1. gaseous Pd(OH)2, name: dihydroxopalladium: ωB97M-V//ωB97X-D3(BJ) energy of the relaxed anion relative to the anion at the neutral geometry -0.18 eV
2. amorphous InGaZnO_x (In/Ga/Zn molar ratio 1/1/4), Zn atom (bonded to 4 O; 2.45 Å from the defect) at interstitial H (charge +1; as a hydroxyl; nearest metals Zn at 2.5 Å, Zn at 2.5 Å, In at 2.6 Å, Zn at 2.7 Å and In at 2.7 Å): LAK on r2SCAN geometries (remark: such values missed their lab check; a learned potential made the glass; includes a lasting rearrangement of the glass) electric quadrupole interaction constant C_Q(⁶⁷Zn) -15.7 MHz
3. CoSi₂ (space group Fm3̄m, No. 225), fluorite structure, (111)[1̄1̄2] shear, other stress components relaxed: r²SCAN (remark: past the first instability in r2SCAN) strain normal to the shear plane at 14% shear strain -1.7 %, strain normal to the shear plane at 17.5% shear strain -2.6 %, strain normal to the shear plane at 21% shear strain -3.2 %, strain normal to the shear plane at 24.5% shear strain -3.8 %, strain normal to the shear plane at 28% shear strain -4.9 %, strain normal to the shear plane at 31.5% shear strain -5.2 %
4. TiO₂ with a rutile-type crystal structure, (100) film at -0.5% biaxial strain, space group Pnnm, the ideal rutile cell's axes: r2SCAN+rVV10 (remark: not checked against measurements) lattice parameter along the a axis 4.613 Å, lattice parameter b 4.561 Å, c 2.936 Å, V/f.u. 30.89 Å³
5. bond cleavage in adsorbed SiClF₃ yielding SiF₃* + Cl* on the Mo/Si termination of tetragonal MoSi₂(110): harmonic transition-state theory on RPBE//rev-vdW-DF2 log10 of the reverse rate constant in s⁻¹ at 300 °C, per site at unit coverages -2.6, common logarithm of the reaction probability per molecule striking the surface from the gas at 300 °C -10.2
6. Si (space group Fd3̄m, No. 227), Ti interstitial at the Lomer dislocation, Burgers vector 1/2⟨110⟩, line along ⟨110⟩, glide plane (001), core structure: 5/7 ring, one defect per 15.4 Å of line: r²SCAN (remark: not checked against measurements; the crystal between the cell's cores is strongly sheared) ε(+1/0) − E_VBM,bulk at the core 0.26 eV, charge transition level ε(+1/0) in the bulk, relative to the VBM 0.69 eV
7. B at the Σ5 (210)[001] symmetric tilt grain boundary in fcc Ir, one solute atom per 0.83 nm²: RPBE (remark: the same calculation in r2SCAN missed its lab check) segregation energy from interstitial solution in bulk iridium to the energetically most favourable site (negative if bound) -1.69 eV
8. fcc Au Σ17[11̄0](334) symmetric tilt GB: PBEsol + Landauer transport (remark: the same calculation in r2SCAN missed its lab check; a lower structure may exist; may depend on the cell's size; the boundary changed form in its last relaxation) RA product 0.200 fΩ m², mean electron reflectance 14.5 %, Landauer conductance divided by cross-sectional area 0.7221 ×10¹⁵ S/m²
9. clean copper (111) surface, tricarbonyl(1,3-cyclohexadiene)ruthenium adsorbed, A = 0.88 nm² per cell: r2SCAN+rVV10 (remark: a lower, reacted state exists) Δμ per cell on adsorption (positive for positive end outward) 0.62 e Å, ΔΦ -1.26 eV, ΔE_ZPE of adsorption -0.04 eV, harmonic adsorption entropy at 250 °C and 1 bar -201 J/(mol K)
10. monolayer MoSe2, etch step Cl2(g) → Cl (held as an anion, near the surface but with no covalent bond to it) + Cl (on 1 Se) (Cl2 breaking its Cl-Cl bond), 1.51 nm² cell: r2SCAN+rVV10 Cl-Cl distance at the transition state, a bond that the reaction breaks 3.21 Å, lower bound on the magnitude of the transition-state imaginary frequency 91 1/cm
11. the gas-phase reaction CH3N(CH3)CH2CH2NCH2 → HN(CH3)2 + CH2CHNCH2: r2SCAN+rVV10//PBE0-D3(BJ) (remark: the same calculation in ωB97M-V missed its lab check on main-group barriers) single-step activation enthalpy at 298 K 203.1 kJ mol⁻¹
12. zinc-blende GaP, Si_{Ga} center, q = +1: r²SCAN (remark: such values missed their lab check, which had only other elements) P 2p ΔBE (initial state, defective minus perfect crystal, 4-atom average at 2.3 Å from the defect center) 0.69 eV, Ga 2p ΔBE (initial state, defective minus perfect crystal, 11-atom average at 3.9 Å from the defect center) 0.37 eV
13. amorphous SiO₂ surface with an OH density of 4.1 nm⁻², tetrakis(dimethylamido)molybdenum adsorbed on a full inhibitor layer of (dimethylamino)trimethylsilane (bound by SiMe3(NMe2) + H* → SiC3H9* + C2H7N; 2.8 per nm²), less one molecule per cell,, A = 1.45 nm² per cell: optB88-vdW//r2SCAN+rVV10 (remark: not checked against measurements; one patch of a glass that a learned potential made; the slab has a lower form) E_ads of the molecule (negative = bound) -0.95 eV
14. rock salt Al0.75Sc0.25N with B on 8.33% of the cation sites, stress-free, one quasi-random Al32Sc12B4N48 cell: r2SCAN+rVV10 effective coordination number (ECN) of Al 5.6, average bond length of Al 2.040 Å, effective coordination number (ECN) of Sc 5.8, average bond length of Sc 2.161 Å, effective coordination number (ECN) of B 3.0, average bond length of B 1.498 Å
15. W_5/β-Si₃N₄(0001) (bare surface), lowest in energy among the flat-lying isomers: r2SCAN+rVV10 (remark: the surface is metastable, as it has a lower form; the flat form isn't level) minimum intra-cluster W-W bond length 2.33 Å, d_min to surface N 1.93 Å, Bader charge transfer from the cluster to the support (positive when the cluster loses electrons) 3.20 e, cluster net spin magnetic moment from Hirshfeld analysis 1.7 μ_B, adhesion energy relative to the free cluster frozen in its supported geometry (positive = bound) 19.24 eV
16. CH₃CHCH_ads → CH₃CCH_ads + H_ads on silicon-terminated TaSi₂(101̄2): RPBE//rev-vdW-DF2 activation energy from the adsorbed reactant 0.85 eV
17. gaseous [GaH3]2, name: gallium trihydride dimer: binary-encounter-Bethe (BEB) theory on Hartree-Fock orbitals with an ωB97M-V threshold (remark: not checked against measurements) total electron-impact ionization cross section at 100 eV 7.83 Å², total electron-impact ionization cross section at 200 eV 6.35 Å², total electron-impact ionization cross section at 500 eV 4.03 Å², total electron-impact ionization cross section at 1000 eV 2.60 Å²
18. gas-phase ion-pair formation e⁻ + BMe(OH) → BMe⁺ + OH⁻ + e⁻: ωB97M-V//ωB97X-D3(BJ) (remark: not checked against measurements) thermodynamic threshold energy at 0 K 12.16 eV
19. B₄C (space group Cm, No. 8), Naᵢ center: HSE minimum Na–C interatomic distance in charge state +1 1.92 Å
20. the gas-phase ion-pair formation e⁻ + SiCl2BrI → SiClBrI⁺ + Cl⁻ + e⁻: PBE0-D3(BJ)//ωB97X-D3(BJ) (remark: not checked against measurements) thermodynamic threshold energy at 0 K 8.45 eV
21. L12 Cu₃Pd, single-crystalline, (110) top surface, I ∥ [001], specularity parameter p = 0 at all surfaces: r2SCAN + a Boltzmann size-effect model (remark: not checked against measurements; its bulk resistivity comes from a calculation that missed its lab check) 295 K resistivity of a square nanowire, 5 nm × 5 nm cross-section 19.4 micro-ohm cm, 295 K resistivity of a square nanowire, 10 nm × 10 nm cross-section 11.0 micro-ohm cm, 295 K resistivity of a square nanowire, 20 nm × 20 nm cross-section 6.82 micro-ohm cm
22. wurtzite AlN (space group P6₃mc, No. 186), Pd_{Al} center, neutral defect with 3 unpaired electrons: r²SCAN on-site force constant of Pd along the softest direction 11.3 eV/Å², on-site force constant of Pd along the intermediate principal axis 12.3 eV/Å², largest eigenvalue of the on-site force-constant matrix of Pd 12.3 eV/Å²
23. Li2PtSb (space group F-43m), r2SCAN structure: r2SCAN + spin-orbit coupling + Boltzmann transport with a constant relaxation time (remark: the same calculation in r2SCAN missed its lab check on Hall coefficients for a constant mean free path) ordinary R_H at 295 K (low-field limit, negative if electron-like) 2.54 ×10⁻¹⁰ m³/C
24. SiCl₃OC(CH₃)(CHC(CH₃)(O))/CoSi(100) (Co/Si termination): detailed balance with unit sticking on r2SCAN+rVV10//rev-vdW-DF2 (remark: the same calculation in rev-vdW-DF2 missed its lab check on binding energies; a lower, chelated state may have been missed; the slab's lower magnetic state isn't used) log10 of the thermal desorption rate constant k_des in s⁻¹ at 200 °C -5.9, log10 of the thermal desorption rate constant k_des in s⁻¹ at 300 °C -1.5, log10 of the thermal desorption rate constant k_des in s⁻¹ at 400 °C 1.6